compound & space group & system & method & remark & result \\
\hline
θ-alumina & C2/m & hydrogen-vacancy pair ($\mathrm{H_{i}}$–$\mathrm{V_{Al}}$), charge 0, C1 symmetry, local vibrational mode: the only one, mainly a stretch of O-H & r²SCAN & - & isotope shift of the harmonic wavenumber (D in place of the defect's H) -1009.8 cm-1; harmonic H/D wavenumber ratio (D in place of the defect's H) 1.374; isotope shift of the harmonic wavenumber (¹⁸O in place of ¹⁶O at an O 0.97 Å from the defect's H) -11.9 cm-1 \\
zinc blende aluminum arsenide & F-43m & oxygen-oxygen pair ($\mathrm{O_{As}}$–$\mathrm{O_{As}}$), charge +2, C2v symmetry, local vibrational mode: the 4th highest of 10 found about its light atoms, shared by the defect's O and O & r²SCAN & further local modes may be missing & isotope shift of the harmonic wavenumber (¹⁸O in place of ¹⁶O at both of the defect's O) -16.6 cm-1 \\
wurtzite gallium nitride & P6$_{3}$mc & sulfur-boron pair ($\mathrm{S_{N}}$–$\mathrm{B_{Ga}}$), charge +1, Cs symmetry, local vibrational mode: the 6th highest of 8, in a phonon gap & r²SCAN & its lab check passed, but had no case like this & isotope shift of the harmonic wavenumber (¹⁰B in place of ¹¹B at the defect's B) 4.1 cm-1; isotope shift of the harmonic wavenumber (¹⁵N in place of ¹⁴N at an N 1.60 Å from the defect's B) -4.8 cm-1 \\
alpha-quartz SiO2 & P3221 & C on Si's site next to interstitial Cu, charge 0, C1 symmetry, local vibrational mode: the 3rd highest of 3, in a phonon gap & r²SCAN & its lab check passed, but had no case like this & isotope shift of the harmonic wavenumber (¹³C in place of ¹²C at the defect's C) -12.6 cm-1 \\
rock salt magnesium oxide & - & hydrogen-sodium pair ($\mathrm{H_{i}}$–$\mathrm{Na_{Mg}}$), charge 0, Cs symmetry, local vibrational mode: the highest of 3, mainly a stretch of O-H & r²SCAN & - & isotope shift of the harmonic wavenumber (D in place of the defect's H) -980.7 cm-1; harmonic H/D wavenumber ratio (D in place of the defect's H) 1.372; isotope shift of the harmonic wavenumber (¹⁸O in place of ¹⁶O at an O 0.96 Å from the defect's H) -12.3 cm-1 \\
germanium-I & - & nitrogen-nitrogen pair ($\mathrm{N_{Ge}}$–$\mathrm{N_{Ge}}$), at the measured lattice, charge 0, D3d symmetry, local vibrational mode: the highest of 3, shared by the defect's N and N, 2-fold degenerate & r²SCAN & a nearby empty level may soften the modes too much; the cell may be too small & isotope shift of the harmonic wavenumber (¹⁵N in place of ¹⁴N at both of the defect's N) -17.5 cm-1 \\
β-gallium oxide & C2/m & nitrogen-lithium pair ($\mathrm{N_{O}}$–$\mathrm{Li_{Ga}}$), charge +3, at a 4-fold site of Ga and a 3-fold site of O, C1 symmetry, local vibrational mode: the 2nd highest of 3, mainly a stretch of O-N & r²SCAN & its lab check passed, but had no case like this & isotope shift of the harmonic wavenumber (¹⁵N in place of ¹⁴N at the defect's N) -26.2 cm-1; isotope shift of the harmonic wavenumber (¹⁸O in place of ¹⁶O at an O 1.26 Å from the defect's N) -26.3 cm-1 \\
zinc blende ZnSe & F-43m & interstitial hydrogen atom, charge -1, C2v symmetry, local vibrational mode: the 2nd highest of 3 & r²SCAN & the structure may be metastable in r2SCAN & isotope shift of the harmonic wavenumber (D in place of the defect's H) -316.7 cm-1; harmonic H/D wavenumber ratio (D in place of the defect's H) 1.406 \\
zinc blende ZnS & F-43m & vacancy-aluminum pair ($\mathrm{V_{Zn}}$–$\mathrm{Al_{Zn}}$), charge -1, Cs symmetry, local vibrational mode: the 4th highest of 5 found about its light atoms, mostly of atoms other than the defect's Al, in a phonon gap & r²SCAN & its lab check passed, but had no case like this; the defect has a further local mode, which wasn't calculated & isotope shift of the harmonic wavenumber (³⁴S in place of ³²S at an S 2.21 Å from the defect's Al) -2.8 cm-1 \\
monoclinic zirconia & - & hydrogen-chlorine pair ($\mathrm{H_{i}}$–$\mathrm{Cl_{O}}$), charge -1, at a 3-fold site of O, C1 symmetry, local vibrational mode: the highest of 3 & r²SCAN & - & isotope shift of the harmonic wavenumber (D in place of the defect's H) -440.7 cm-1; harmonic H/D wavenumber ratio (D in place of the defect's H) 1.400 \\
wurtzite zinc oxide & - & magnesium-aluminum pair ($\mathrm{Mg_{Zn}}$–$\mathrm{Al_{Zn}}$), charge +1, Cs symmetry, local vibrational mode: the 8th highest of 9, in a phonon gap & r²SCAN & its lab check passed, but had no case like this & isotope shift of the harmonic wavenumber (²⁶Mg in place of ²⁴Mg at the defect's Mg) -0.9 cm-1 \\
zinc blende gallium arsenide & - & carbon-arsenic pair ($\mathrm{C_{As}}$–$\mathrm{As_{Ga}}$), charge 0, C3v symmetry, local vibrational mode: the highest of 2, 2-fold degenerate & r²SCAN & - & isotope shift of the harmonic wavenumber (¹³C in place of ¹²C at the defect's C) -19.2 cm-1 \\
cubic indium phosphide & F-43m & vacancy-oxygen pair ($\mathrm{V_{In}}$–$\mathrm{O_{P}}$), charge -2, C3v symmetry, local vibrational mode: the highest of 2, 2-fold degenerate & r²SCAN & the cell may be too small & isotope shift of the harmonic wavenumber (¹⁸O in place of ¹⁶O at the defect's O) -21.6 cm-1 \\
bixbyite indium oxide & Ia-3 & silicon-germanium pair ($\mathrm{Si_{In}}$–$\mathrm{Ge_{In}}$), charge +2, C1 symmetry, local vibrational mode: the 5th highest of 5 found about its light atoms, mostly of atoms other than the defect's Si & r²SCAN & its lab check passed, but had no case like this & isotope shift of the harmonic wavenumber (³⁰Si in place of ²⁸Si at the defect's Si) -2.0 cm-1 \\
4H-silicon carbide & - & fluorine-magnesium pair ($\mathrm{F_{i}}$–$\mathrm{Mg_{Si}}$), 4H polytype, charge 0, Cs symmetry, local vibrational mode: the 3rd highest of 6, in a phonon gap & r²SCAN & its lab check passed, but had no case like this & isotope shift of the harmonic wavenumber (²⁶Mg in place of ²⁴Mg at the defect's Mg) -3.3 cm-1 \\
hexagonal lanthanum oxide & - & oxygen-zirconium pair ($\mathrm{O_{i}}$–$\mathrm{Zr_{La}}$), charge +1, at a 6-fold site of O, C1 symmetry, local vibrational mode: the only one found about its light atoms, mainly a stretch of O-O & r²SCAN & its lab check passed, but had no case like this & isotope shift of the harmonic wavenumber (¹⁸O in place of ¹⁶O at the defect's O) -26.6 cm-1; isotope shift of the harmonic wavenumber (¹⁸O in place of ¹⁶O at an O 1.46 Å from the defect's O) -24.8 cm-1 \\
rutile tin dioxide & P4$_{2}$/mnm & nitrogen-gallium pair ($\mathrm{N_{O}}$–$\mathrm{Ga_{Sn}}$), charge +4, C1 symmetry, local vibrational mode: the 3rd highest of 4 found about its light atoms & r²SCAN & its lab check passed, but had no case like this; may lie within the host's longitudinal optical band & isotope shift of the harmonic wavenumber (¹⁵N in place of ¹⁴N at the defect's N) -4.3 cm-1 \\